Simulation summary

| Crystal | Symmetry | System | Functional | Remark | Result | experimental value |
|---|---|---|---|---|---|---|
| Cd$_{5}$HgSSe$_{5}$ | R3 | - | M05-2X | - | computed lowest direct band-gap energy E$_{dir}$ 3.683 eV | - |
| NbB | Pnma | - | r2SCAN meta-GGA | - | mean density of states in a window of roughly ±0.4 eV centred on E$_{F}$ 0.220 states/eV per atom; G$_{H}$ 208.6 GPa; Young's modulus (Voigt–Reuss–Hill average) 498.6 GPa; Poisson's ratio ν$_{H}$ in the Hill approximation 0.195; aggregate compressional wave velocity V$_{P}$ 8.553 km s⁻¹; transverse elastic wave velocity in the polycrystal 5.264 km s⁻¹ | - |
| LiNGeO | R$\bar{3}$ | - | vdW-DF3-opt2 | - | orientationally averaged effective hole mass (harmonic average) 1.466 m₀ | - |
| HfZr$_{2}$TiO$_{8}$ | I4/mmm | - | GW (G0W0@r2SCAN) | - | photon energy at which the absorption coefficient reaches 10 μm⁻¹ 3.841 eV; R(589 nm) 17.01 %; index of refraction at 589 nm 2.404; imaginary part of the refractive index at 589 nm 0.000; index of refraction at 193 nm 2.640; imaginary part of the refractive index at 193 nm 1.267 | - |
| Li$_{2}$MgI$_{4}$ | Imma | - | GGA-PBEsol | - | ΔH$_{f}$ -1.30 eV/atom | - |
| 4H-GeC | - | -4.5% uniaxial strain along [0001] | r2SCAN meta-GGA | without LO-TO splitting | ω$_{max}$(Γ) 849 cm-1 | - |
| LiZrIrSi | F$\bar{4}$3m | - | HSE06 hybrid DFT | - | ΔH$_{f}$ -0.98 eV/atom | - |
| β-Cr$_{2}$N | P$\bar{3}$1m | at 16 GPa | PBEsol+DMFT | - | computed VBM–CBM gap 0.00 eV | Cr2N (P-31m) at ambient pressure: band gap = 0 eV (metallic, no gap) |
| BaOsN$_{3}$ | Pmc2$_{1}$ | on the lattice of BaFeN3 | HSE06 hybrid DFT | - | mean density of states in a window of roughly ±0.2 eV centred on E$_{F}$ 0.153 states/eV per atom | - |
| Hf4MoWPb2 | P4/mmm | +3% biaxial strain in the (100) plane | r2SCAN meta-GGA | - | c 6.732 Å; density 13.98 g/cm³; average nearest-neighbor distance ⟨d$_{NN}$⟩ 2.898 Å; minimum first-shell distance around Pb 3.051 Å; distance from lead to the furthest atom in its first coordination sphere 3.528 Å; strain along the (100) plane normal -3.065 % | - |
| La$_{2}$Pd$_{4}$Al$_{3}$Si | P$\bar{4}$m2 | - | rVV10 | doubtful: it includes the strain energy of another functional's geometry | ΔH$_{f}$ -0.82 eV/atom | - |
| PtCu$_{3}$Al | Imm2 | +2.25% shear strain between [001] and [100] | HSE06 hybrid DFT | - | computed VBM–CBM gap 0.00 eV | - |